O3 Pd1 Sr2 (Immm, No. 71), +2.4% isotropic strain within the (001) plane
functional: HSE06@PBE
calculated band gap: 1.89 eV

CdSn2CuO4 (Pmm2), at 6 GPa
functional: r2SCAN+D3(BJ)
calculated band gap: 0.00 eV